DFT results

loss of H⁻ from O2CH on gas-phase electron attachment to leave neutral CO2, parent molecule: the neutral radical of the formato ligand | PBE0-D3(BJ)//ωB97X-D3(BJ) (remark: not checked against measurements) | thermochemical reaction threshold ΔE(0 K) -1.03 eV
Lu,Ta-codoped polar orthorhombic Hf0.5Zr0.5O2 (Pca2₁) with 3.12% Lu and 3.12% Ta on the cation sites, σ = 0, single SQS configuration, Hf15Zr15LuTaO64 | HSE06 on r2SCAN+rVV10 geometries (remark: not checked against measurements) | calculated band gap (counting any defect levels) 5.34 eV